formula  symmetry  case  method  remark  result
orthorhombic ordered Ta0.6Nb0.4C  Immm  neutral Ta vacancy defect (site 1 of 2), supercell of 50 atoms  PBEsol  -  density of states within about 0.4 eV of the Fermi level 0.303 states/eV per atom
cubic Co7Zr4Ge6  Im-3m  Pb at the Ge position, substitution level 1/12  HSE06  -  density of states within about 0.4 eV of the Fermi level 0.412 states/eV per atom
tetragonal ordered Mg0.2Cd0.8S(100) slab  I-4m2  4.1 Å slab  mBEEF  -  ionization energy 6.47 eV
tetragonal ordered ZrTiGe0.5Si0.5  P4mm  In at the Si position, substitution level 1/4  PBEsol  -  substitution energy 2.25 eV
SrZrP2O8  P-1  H substituting for O (site 7 of 8), 1 in 32  PBEsol  -  calculated widest gap near the Fermi level 3.904 eV; calculated gap between filled and empty levels 0.435 eV
monoclinic ordered Al0.5In0.25Ga0.25Te0.25Se0.75  Pm  -  r²SCAN+D3(BJ)  doubtful: it includes the strain energy of another functional's geometry  formation energy -0.64 eV/atom
tetragonal AuPdLaGe2(100) slab  P4/nmm  4.4 Å slab  vdW-DF-cx  -  work function 4.05 eV
monoclinic TiHfMg2P3N  C2/m  -  MACE-MPA-0 (machine-learned potential)  -  shear modulus (Hill average) 57.95 GPa; Young's modulus (Hill average) 144.5 GPa; highest zone-centre vibration of the computed cell 398.0 cm⁻¹; Poisson's ratio (Hill average) 0.247; longitudinal speed of sound in a polycrystal 6.017 km/s; transverse speed of sound in a polycrystal 3.488 km/s